First-principles data

Within HSE06, double perovskite Ba₂LuNbO₆ is found to have a magnetization M of 0.00 μB/atom.
Within r2SCAN, BaPd₂In₃ in Cmcm is found to have a magnetization M of 0.00 μB/atom.
Within r2SCAN, γ-CuI in F-43m is found to have a magnetization M of 0.00 μB/atom.
In₃Se₂S₂ in R3̄m was studied in r2SCAN+rVV10, where its magnetization M equals 0.00 μB/atom.
Within r2SCAN+D4, Bi₂TiO₅ in Cmc2₁ is found to have a magnetization M of 0.00 μB/atom.
Within r2SCAN, TmMn₆Ga₂Sn₄ in P6/mmm (remark: 4f moments left out) is found to have a magnetization M of 0.00 μB/atom.
Within r2SCAN, DyCu₄Al in P3m1 (remark: 4f moments left out) is found to have a magnetization M of 0.00 μB/atom.
Within B3LYP, Ba₇VW₈O₃₂ in P1 (remark: the magnetic order is undecided) is found to have a magnetization M of 0.06 μB/atom.
HgWO₄ in C2/c was studied in r2SCAN+rVV10, where its magnetization M equals 0.00 μB/atom.
NiAuSn₂ in P3̄m1 was studied in LDA, where its magnetization M equals 0.00 μB/atom.
Within r2SCAN+rVV10, ordered Zr₀.₇₅Ti₀.₂₅O₂ in I4̄2m is found to have a magnetization M of 0.00 μB/atom.
Within HSE06, Zn₂SiO₄-III in Pnma is found to have a magnetization M of 0.00 μB/atom.
NbCu in Pmmn was studied in r2SCAN+rVV10, where its magnetization M equals 0.00 μB/atom.
Within r2SCANh, Cu₁₆SbP₁₅N₃₂ in I4̄ is found to have a magnetization M of 0.00 μB/atom.
KAgTe in P63/mmc was studied in r2SCAN, where its magnetization M equals 0.00 μB/atom.
Within r2SCAN+rVV10, PrIrBr in P-3m1 (remark: 4f moments left out) is found to have a magnetization M of 0.00 μB/atom.
Ti₂MoB₆ in P6/mmm was studied in r2SCAN, where its magnetization M equals 0.00 μB/atom.
ReTeSe in P1̄ was studied in r2SCAN, where its magnetization M equals 0.00 μB/atom.
Within r2SCAN, YPt5Si3 in Cmcm is found to have a magnetization M of 0.00 μB/atom.
Ca₂AsI in R3̄m was studied in r2SCAN, where its magnetization M equals 0.00 μB/atom.
Within HSE06+D3, alpha-GeSe in Pnma is found to have a magnetization M of 0.00 μB/atom.
Within r2SCAN, Pd₄CuGa in C2/m is found to have a magnetization M of 0.00 μB/atom.
Hf₆CN in P3̄1c was studied in r2SCAN, where its magnetization M equals 0.00 μB/atom.
Within r2SCAN, Ca₂Hg in Pnma is found to have a magnetization M of 0.00 μB/atom.
Ti₃Nb₂Ge₃ in P6₃/mcm was studied in r2SCAN, where its magnetization M equals 0.00 μB/atom.
Within r2SCAN, HfTeO₅ in C2/c is found to have a magnetization M of 0.00 μB/atom.
ScHf₂Ir₃ in P4/mmm was studied in r2SCAN, where its magnetization M equals 0.00 μB/atom.
Within r2SCAN, V₃Ni₄As₄ in Pm is found to have a magnetization M of 0.14 μB/atom.
sulvanite-type Cu₃TaTe₄ was studied in HSE06, where its magnetization M equals 0.00 μB/atom.
Within r2SCAN, Y₆N in R3̄ is found to have a magnetization M of 0.00 μB/atom.
Within r2SCAN, filled Re3B-type V₃PN is found to have a magnetization M of 0.00 μB/atom.
Within r2SCAN+rVV10, Pb₂CoWO₆ in C2/m is found to have a magnetization M of 0.00 μB/atom.